Simulation summary

## InGa$_2$N$_2$Sb (P3m1)
WC results
remark: doubtful: it includes the strain energy of another functional's geometry
formation enthalpy: -0.34 eV/atom

## dicopper sulfide (Fm$\bar{3}$m)
PET-OMat-S+D3(BJ) (machine-learned potential) results
Hill shear modulus: 26.83 GPa
isotropic Young's modulus in the Voigt–Reuss–Hill (VRH) scheme: 75.24 GPa
elastic modulus C$_{11}$: 153.0 GPa
elastic modulus C$_{12}$: 115.5 GPa
elastic modulus C$_{44}$: 34.12 GPa
polycrystalline Poisson's ratio ν (Hill average): 0.402

## Cu$_2$CoSnTe$_4$ (C2)
GGA-PBE results
mean Te-site bond distance (CN = 4): 2.647 Å

## Mg$_3$CdN$_2$I$_2$ (Cmm2), +1.6% axial strain in the [010] direction
PBE+D3 results
strain energy E$_s$: 1.819 meV atom⁻¹
tension-positive uniaxial stress: 1.592 GPa